Calculated properties

## Cl replacing O in the TiN(001) / a-HfO₂ / TiN(001) stack with 5.2 O atoms per nm² in excess, N = 8.6×10¹³ cm⁻², 2.3 Å from the electrode's outermost plane at interface 1, site with 1 Hf and 1 Ti bonds
HSE06 results
remark: one site in one model; not checked against measurements
E_f at the electrode's E_F (Cl₂ and O₂ molecule references): 1.22 eV